cobalt-doped Hf<sub>0.5</sub>Zr<sub>0.5</sub>O<sub>2</sub>, monoclinic P21/c polymorph, 9.38% cation-site substitution, 4.69% of O sites vacant as compensation, cell and ions relaxed to zero stress, single Zr<sub>15</sub>Hf<sub>14</sub>Co<sub>3</sub>O<sub>61</sub> SQS cell
functional: r²SCAN+rVV10
mean Bader charge of Co: 1.37 e
mean Bader charge of Hf: 2.71 e
mean Bader charge of Zr: 2.67 e
mean Bader charge of O: -1.35 e